## monoclinic NaHgSe(0 1 0) slab [C2/m, monoclinic], 5.4 Å thick film
HSE06 results
electron affinity χ: 2.5 eV